Simulation summary

amorphous-phase InGaZnO4, Ga atom (bonded to 4 O; 3.74 Å from the defect) at an O vacancy (charge 0; the missing O was bonded to 3 In and 1 Zn; nearest metals In at 1.7 Å, Zn at 1.7 Å, In at 2.3 Å, In at 2.6 Å and Ga at 3.6 Å); LAK on r²SCAN geometries (remark: such values missed their lab check; a learned potential made the glass; the sign means little, as η is near 1); NQCC C_Q for Ga-71 9.1 MHz
non-crystalline In–Ga–Zn oxide with [In]:[Ga]:[Zn] = 2:3:1, Ga atom (bonded to 4 O; 3.57 Å from the defect) at an O vacancy (charge +2; the missing O was bonded to 2 Ga and 1 Zn; nearest metals Zn at 1.6 Å, Ga at 2.4 Å, Ga at 2.7 Å, Zn at 3.5 Å and Ga at 3.5 Å); LAK on r²SCAN geometries (remark: such values missed their lab check; a learned potential made the glass; the sign means little, as η is near 1); NQCC C_Q for Ga-71 -19.2 MHz
non-crystalline In–Ga–Zn oxide with [In]:[Ga]:[Zn] = 1:3:2, Ga atom (bonded to 4 O; 2.98 Å from the defect) at interstitial H (charge -1; as H on metal; nearest metals Zn at 1.7 Å, Zn at 1.7 Å, Ga at 2.8 Å, Ga at 3.0 Å and Ga at 3.4 Å); HSE06 on r²SCAN geometries (remark: such values missed their lab check; a learned potential made the glass; usually not the lowest form at this charge; the sign means little, as η is near 1); NQCC C_Q for Ga-71 9.7 MHz
non-crystalline In–Ga–Zn oxide with [In]:[Ga]:[Zn] = 1:1:4, Ga atom (bonded to 4 O; 3.41 Å from the defect) at interstitial H (charge -1; as a hydroxyl; nearest metals Ga at 2.5 Å, Zn at 2.7 Å, In at 2.8 Å, Ga at 3.4 Å and Zn at 3.6 Å); DFT-r2SCAN (remark: such values missed their lab check; a learned potential made the glass; metals trap two of the electrons, and in HSE06 such forms are almost never as stable as charge +1; includes a lasting rearrangement of the glass); NQCC C_Q for Ga-71 16.2 MHz; quadrupolar asymmetry parameter η_Q 0.12